First-principles data

Crystal, System, Theory, Remark, Result
amorphous SiO₂ surface bearing 4.1 OH groups per nm², "reaction O-H* + HfCp2Cl2 → O-Hf(C5H5)2Cl* + HCl (HfCp2Cl2 = dichlorobis(cyclopentadienyl)hafnium), supercell area of 1.45 nm²", r2SCAN+rVV10, one patch of a glass that a learned potential made; the slab has a lower form, length of the new Hf-O bond in the product 1.97 Å
a-InGaZnO₄ at a low density of 4.75 g/cm³, "Ga atom (bonded to 4 O; 3.82 Å from the defect) at interstitial H (charge -1; as a hydroxyl; nearest metals Zn at 2.5 Å, In at 2.6 Å, Zn at 2.6 Å, In at 3.0 Å and Zn at 3.0 Å)", r²SCAN, "not checked against measurements; a learned potential made the glass; it may ionize in a larger cell; metals trap two of the electrons, and in HSE06 such forms are almost never as stable as charge +1; without the cell's charged background, about 0.2 eV higher per unit of positive charge; with the core hole its sign may differ", initial-state Ga 1s binding-energy shift (relative to its element's mean in the defect-free film) -0.43 eV; initial-state Ga 1s binding-energy shift (relative to the same atom without the defect) -0.06 eV